Computed values

cubic Al3Ag [Pm-3m], (111)-oriented surface, 14.1 Å thick film by WC (remark: doubtful) => electronic density of states near the Fermi level (within about 0.2 eV) 0.444 states/eV per atom
orthorhombic La3Sc [Imm2], (100)-oriented surface, 3.6 Å thick film by r2SCAN+D3(BJ)-ATM => electronic density of states near the Fermi level (within about 0.2 eV) 2.423 states/eV per atom
Ta2NbC3 [P-3m1], (10-10) surface, 5.4 Å film by GGA-PBEsol => electronic density of states near the Fermi level (within about 0.2 eV) 0.365 states/eV per atom
WMoGeSi3 [Amm2], (010) surface, 4.6 Å film by GGA-PBE (remark: doubtful) => electronic density of states near the Fermi level (within about 0.2 eV) 0.716 states/eV per atom
tetragonal AuIn [P4/mmm], (110)-oriented surface, 8.0 Å thick film by revPBE => electronic density of states near the Fermi level (within about 0.2 eV) 0.319 states/eV per atom
zinc, thin film exposing the (0001) face, ca. 7 Å thick, outermost zinc exchanged for aluminum by GGA-PBE => electronic density of states near the Fermi level (within about 0.2 eV) 0.495 states/eV per atom
trigonal ZrV2N3 [P-3m1], (10-10)-oriented surface, 10.4 Å thick film by GGA-PBEsol => electronic density of states near the Fermi level (within about 0.2 eV) 0.607 states/eV per atom
WTiO4 [Cmmm], (010) surface, 6.9 Å film by DFT-LDA => electronic density of states near the Fermi level (within about 0.2 eV) 0.802 states/eV per atom
rhombohedral CuAl3 [R-3m] by GGA-PBEsol => electronic density of states near the Fermi level (within about 0.2 eV) 0.361 states/eV per atom
orthorhombic TiPdSi2 [Pmn2_1], (100)-oriented surface, 5.9 Å thick film by optB88-vdW => electronic density of states near the Fermi level (within about 0.2 eV) 0.692 states/eV per atom
L11 NiCu, (11-20)-oriented surface, 6.2 Å thick film by GGA-PBEsol => electronic density of states near the Fermi level (within about 0.2 eV) 1.241 states/eV per atom
orthorhombic PtSn4 [Ccce], (001)-oriented surface, 12.7 Å thick film by WC => electronic density of states near the Fermi level (within about 0.2 eV) 0.459 states/eV per atom
orthorhombic Hf2NbN3 [Cmcm], (001)-oriented surface, 6.7 Å thick film by r2SCAN+rVV10 => electronic density of states near the Fermi level (within about 0.2 eV) 0.413 states/eV per atom
rhombohedral PtTe [R-3m], two-dimensional crystal, N = 3 layers by GGA-PBE => electronic density of states near the Fermi level (within about 0.2 eV) 0.480 states/eV per atom
tetragonal CsMn2P2 [I4/mmm], (101)-oriented surface, 11.1 Å thick film by DFT-LDA => electronic density of states near the Fermi level (within about 0.2 eV) 0.564 states/eV per atom, spin polarisation near the Fermi level -54.32 %, maximum local spin moment 3.399 μ_B
tetragonal LiCu3 [I4/mmm], (100)-oriented surface, 9.1 Å thick film by PBEsol+D3(BJ) (remark: doubtful) => electronic density of states near the Fermi level (within about 0.2 eV) 0.273 states/eV per atom
VNbCN [P3m1], (11-20) surface, 5.8 Å film by GGA-PBEsol => electronic density of states near the Fermi level (within about 0.2 eV) 0.780 states/eV per atom
orthorhombic diruthenium phosphide [Pnma], (010)-oriented surface, 3.8 Å thick film by GGA-PBE => electronic density of states near the Fermi level (within about 0.2 eV) 1.255 states/eV per atom
orthorhombic AuCuSn8 [C222] by GGA-PBE => electronic density of states near the Fermi level (within about 0.2 eV) 0.447 states/eV per atom
trigonal TaSi3C4 [P3m1], (11-20)-oriented surface, 4.7 Å thick film by GGA-PBEsol => electronic density of states near the Fermi level (within about 0.2 eV) 0.120 states/eV per atom
tetragonal TiTaRu2 [P4/mmm], (110)-oriented surface, 4.3 Å thick film by GGA-PBE (remark: doubtful) => electronic density of states near the Fermi level (within about 0.2 eV) 0.824 states/eV per atom
tetragonal Ru2IrCo [I4/mmm], (100)-oriented surface, 7.4 Å thick film by GGA-PBEsol => electronic density of states near the Fermi level (within about 0.2 eV) 1.545 states/eV per atom
tantalum, thin film exposing the (110) face, ca. 14 Å thick, outermost tantalum exchanged for molybdenum by GGA-PBE => electronic density of states near the Fermi level (within about 0.2 eV) 1.175 states/eV per atom
CoB [Cmcm], (010) surface, 14.3 Å film by GGA-PBE => electronic density of states near the Fermi level (within about 0.2 eV) 0.495 states/eV per atom